{"formula": "the gas-phase dissociative ionization e⁻ + MoO(OH) → Mo(OH) + O⁺ + 2 e⁻", "xc": "ωB97M-V//ωB97X-D3(BJ)", "remark": "not checked against measurements", "thermochemical threshold energy at 0 K [eV]": 20.29}
{"formula": "gas-phase ion-pair formation e⁻ + GaMe2(OMe) → GaMe2⁺ + OCH3⁻ + e⁻", "xc": "ωB97M-V//ωB97X-D3(BJ)", "remark": "not checked against measurements", "thermochemical threshold energy at 0 K [eV]": 8.44}
{"formula": "the gas-phase dissociative electron attachment e⁻ + Mo(iPrCp)H2 → MoH2⁻ + iPrCp", "xc": "r2SCAN-D4//ωB97X-D3(BJ)", "remark": "not checked against measurements", "thermochemical threshold energy at 0 K [eV]": 2.24}
{"formula": "reaction TaO(NH2)3(g) + e⁻ → Ta(NH2)3⁺(g) + O⁻(g) + e⁻", "xc": "r2SCAN-D4//ωB97X-D3(BJ)", "remark": "not checked against measurements", "thermochemical threshold energy at 0 K [eV]": 12.49}
{"formula": "gas-phase dissociative ionization e⁻ + SiCl3(OtBu) → SiCl3⁺ + OtBu + 2 e⁻", "xc": "PBE0-D3(BJ)//ωB97X-D3(BJ)", "remark": "not checked against measurements", "thermochemical threshold energy at 0 K [eV]": 12.77}
{"formula": "gas-phase dissociative electron attachment e⁻ + SnCl(NMe2) → Sn(NMe2)⁻ + Cl", "xc": "CCSD(T)//ωB97X-D3(BJ)", "remark": "not checked against measurements", "thermochemical threshold energy at 0 K [eV]": 3.44}
{"formula": "fragmentation of an isolated C2H5Br molecule into CH2Br⁻ and CH3 upon electron attachment", "case": "parent molecule: bromoethane", "xc": "B2GP-PLYP-D3(BJ)//ωB97X-D3(BJ)", "remark": "not checked against measurements", "thermochemical threshold energy at 0 K [eV]": 2.94}
{"formula": "gas-phase dissociative ionization e⁻ + BMe2(OH) → BMe2⁺ + OH + 2 e⁻", "xc": "CCSD(T)//ωB97X-D3(BJ)", "remark": "not checked against measurements", "thermochemical threshold energy at 0 K [eV]": 12.46}
{"formula": "gas-phase ion-pair formation e⁻ + Nb(NEt2)3 → Nb(NEt2)2⁻ + NEt2⁺ (rearranged) + e⁻", "xc": "B2GP-PLYP-D3(BJ)//ωB97X-D3(BJ)", "remark": "not checked against measurements; spin-contaminated", "thermochemical threshold energy at 0 K [eV]": 8.41}
{"formula": "ReI4 + I⁺ + 2e⁻ channel in the electron ionization of gas-phase ReI5", "xc": "PBE0-D3(BJ)//ωB97X-D3(BJ)", "remark": "not checked against measurements; includes a large, rough spin-orbit shift", "thermochemical threshold energy at 0 K [eV]": 11.91}
{"formula": "gas-phase electron-impact dissociative ionization e + SnH3(NH2) → SnH2(NH2)⁺ + H + 2e", "xc": "B2GP-PLYP-D3(BJ)//ωB97X-D3(BJ)", "remark": "not checked against measurements", "thermochemical threshold energy at 0 K [eV]": 9.88}
{"formula": "gas-phase ion-pair formation e⁻ + Ru(Me-amd)(CO)2 → Ru(Me-amd)(CO)⁻ + CO⁺ + e⁻", "case": "Me-amd: N,N'-dimethylacetamidinato", "xc": "B2GP-PLYP-D3(BJ)//ωB97X-D3(BJ)", "remark": "not checked against measurements", "thermochemical threshold energy at 0 K [eV]": 15.35}
{"formula": "reaction WClBr4(g) + e⁻ → WBr4⁺(g) + Cl⁻(g) + e⁻", "xc": "PBE0-D3(BJ)//ωB97X-D3(BJ)", "remark": "not checked against measurements", "thermochemical threshold energy at 0 K [eV]": 6.97}
{"formula": "dissociative electron attachment to gas-phase InH2Br yielding Br⁻ and InH2", "xc": "CCSD(T)//ωB97X-D3(BJ)", "remark": "not checked against measurements", "thermochemical threshold energy at 0 K [eV]": 0.40}
{"formula": "gas-phase electron-impact dissociative ionization e + SiHBr3 → SiBr3⁺ + H + 2e", "xc": "PBE0-D3(BJ)//ωB97X-D3(BJ)", "remark": "not checked against measurements", "thermochemical threshold energy at 0 K [eV]": 11.20}
{"formula": "non-resonant production of the Te⁺/F⁻ ion pair by electron impact on gaseous TeF", "xc": "r2SCAN-D4//ωB97X-D3(BJ)", "remark": "not checked against measurements", "thermochemical threshold energy at 0 K [eV]": 9.26}
{"formula": "gas-phase dissociative ionization e⁻ + SiMe2(OMe)2 → SiMe2(OMe) + OCH3⁺ (rearranged) + 2 e⁻", "xc": "ωB97M-V//ωB97X-D3(BJ)", "remark": "not checked against measurements", "thermochemical threshold energy at 0 K [eV]": 12.40}
{"formula": "gas-phase DEA reaction LaCl2(NCO) + e⁻ → LaCl(NCO)⁻ + Cl", "xc": "CCSD(T)//ωB97X-D3(BJ)", "remark": "not checked against measurements", "thermochemical threshold energy at 0 K [eV]": 3.73}
{"formula": "gas-phase dissociative electron attachment e⁻ + MoO2Cl2(SMe2) → MoO2Cl(SMe2)⁻ + Cl", "xc": "r2SCAN-D4//ωB97X-D3(BJ)", "remark": "not checked against measurements", "thermochemical threshold energy at 0 K [eV]": 2.03}
{"formula": "reaction HfCl2(NH2)(g) + e⁻ → HfCl(NH2)⁺(g) + Cl⁻(g) + e⁻", "xc": "B2GP-PLYP-D3(BJ)//ωB97X-D3(BJ)", "remark": "not checked against measurements", "thermochemical threshold energy at 0 K [eV]": 8.57}
{"formula": "gas-phase dissociative ionization e⁻ + HfCp2(NH2)2 → HfCp(NH2)2 + Cp⁺ + 2 e⁻", "xc": "PBE0-D3(BJ)//ωB97X-D3(BJ)", "remark": "not checked against measurements", "thermochemical threshold energy at 0 K [eV]": 12.08}
{"formula": "dissociative electron attachment to gas-phase AsClBr2 yielding Cl⁻ and AsBr2", "xc": "ωB97M-V//ωB97X-D3(BJ)", "remark": "not checked against measurements", "thermochemical threshold energy at 0 K [eV]": -0.50}
{"formula": "the gas-phase dissociative ionization e⁻ + tBuCOOH → CH3C(CH2)(CH3)C(O)OH + H⁺ + 2 e⁻", "case": "parent molecule: pivalic acid", "xc": "PBE0-D3(BJ)//ωB97X-D3(BJ)", "thermochemical threshold energy at 0 K [eV]": 17.82}
{"formula": "gas-phase dissociative ionization e⁻ + EtCOOH → CH3CH2CO⁺ + OH + 2 e⁻", "case": "parent molecule: propionic acid", "xc": "ωB97M-V//ωB97X-D3(BJ)", "thermochemical threshold energy at 0 K [eV]": 11.38}
{"formula": "gas-phase DEA reaction SiHFBrI + e⁻ → SiHFBr⁻ + I", "xc": "ωB97M-V//ωB97X-D3(BJ)", "remark": "not checked against measurements", "thermochemical threshold energy at 0 K [eV]": 0.89}
{"formula": "gas-phase electron-impact dissociative ionization e + SnBr3I → SnBr3⁺ + I + 2e", "xc": "ωB97M-V//ωB97X-D3(BJ)", "remark": "not checked against measurements", "thermochemical threshold energy at 0 K [eV]": 10.53}
{"formula": "gas-phase ion-pair formation e⁻ + ScMe2 → ScMe⁺ + CH3⁻ + e⁻", "xc": "PBE0-D3(BJ)//ωB97X-D3(BJ)", "remark": "not checked against measurements", "thermochemical threshold energy at 0 K [eV]": 8.79}
{"formula": "the gas-phase dissociative ionization e⁻ + ScCl3(C2H4) → ScCl2(C2H4)⁺ + Cl + 2 e⁻", "xc": "r2SCAN-D4//ωB97X-D3(BJ)", "remark": "not checked against measurements", "thermochemical threshold energy at 0 K [eV]": 11.63}
{"formula": "the gas-phase dissociative electron attachment e⁻ + WF5(SH) → WF5⁻ + SH", "xc": "ωB97M-V//ωB97X-D3(BJ)", "remark": "not checked against measurements; far from the other functionals", "thermochemical threshold energy at 0 K [eV]": -0.18}
{"formula": "gas-phase DEA reaction IrHCl2 + e⁻ → IrHCl⁻ + Cl", "xc": "B2GP-PLYP-D3(BJ)//ωB97X-D3(BJ)", "remark": "not checked against measurements", "thermochemical threshold energy at 0 K [eV]": 1.07}
{"formula": "gas-phase reaction e + CrO2H2 → CrO2H⁺ + H + 2e with rearrangement of the fragment ion", "xc": "B2GP-PLYP-D3(BJ)//ωB97X-D3(BJ)", "remark": "not checked against measurements; the double hybrid and the other functionals disagree; spin-contaminated", "thermochemical threshold energy at 0 K [eV]": 10.86}
{"formula": "gas-phase dissociative ionization e⁻ + Mo(CO)5(CNMe) → Mo(CO)5 + CNMe⁺ + 2 e⁻", "case": "CNMe: methyl isocyanide", "xc": "B2GP-PLYP-D3(BJ)//ωB97X-D3(BJ)", "remark": "not checked against measurements", "thermochemical threshold energy at 0 K [eV]": 13.27}